At the rev-vdW-DF2 level, an ordered monolayer of the alcohol C4H10O (R-OH → RO* + H*, R = butyl, H* on a surface anion) on bare RuO2(110) (2.55 molecules per nm², 1 per cell) (remark: this kind of calculation missed its lab check; r2SCAN+rVV10's magnetism here may be an artefact; such tilts were far too large; without spin, though the layer may be magnetic) shows a tilt of the tails from the surface normal of 60 degrees. At the rev-vdW-DF2 level, the reaction Rh(MeCp)(chd)* → Rh(cyclo[C(CH2)CHCHCHCH])(chd)* + H* on Rh(111) precovered with 10.2 H per nm² (1.57 nm² cell, chd: 1,3-cyclohexadiene) (remark: this method missed its lab check on clean surfaces' barriers) shows an activation barrier from the adsorbed reactant of 0.43 eV and an energy of the transition state less that on the clean surface, both relative to the gas of 0.21 eV. According to HISS, a missing Si atom close to the Al₂O₃/Si(001) heterointerface (4.6 Å into the Si from interface 2, the lower (001) face of Si against Al2O3, at a site bonded to 4 Si) (remark: one site in one model; a nearby site is lower; a lower state of another sort isn't counted; the same calculation in HSE06 missed its lab check) has a transition level above valence band of Si (0/-1) of 0.93 eV. According to PBEsol on rescaled r2SCAN geometries, the substitutional-interstitial Cu-N pair (Cu on the Ru site) in Ru (No. 194) (supercell size: 96 sites) (remark: not checked against measurements; only an order of magnitude, with no vibrational entropy) has a log10 of the equilibrium pairing constant (the pairs' concentration over the product of the lone atoms', all per host atom, in dilute solution at 100 °C) of 4.8 and a log10 of the equilibrium pairing constant (the pairs' concentration over the product of the lone atoms', all per host atom, in dilute solution at 400 °C) of 3.1.